First-principles data

With vdW-DF-cx, we obtain for Ta3Hg in Pm-3n a bulk modulus of 200 GPa. Calculations on hexagonal Hf2CoAl3 in P6_3/mmc with MACE-MPA-0 (machine-learned potential) yield a bulk modulus of 132 GPa. Calculations on monoclinic NaHS (sodium sulfhydrate) in P2_1/m with DFT (PBEsol) yield a bulk modulus of 23 GPa. Calculations on cubic Ag3BiSe4 in P-43m with DFT (PBEsol) yield a bulk modulus of 55 GPa. Calculations on Ni5GaP in P4/mmm with HSE06 hybrid DFT yield a bulk modulus of 203 GPa. With r2SCAN meta-GGA, we obtain for chromium aluminium carbide MAX phase in P6_3/mmc a bulk modulus of 205 GPa. As measured, it has a bulk modulus of 138 GPa (sound velocities). With DFT-LDA, we obtain for Mg2Ni in Fm-3m a bulk modulus of 58 GPa. With r2SCAN meta-GGA, we obtain for triclinic GaSeS in P1 a bulk modulus of 24 GPa.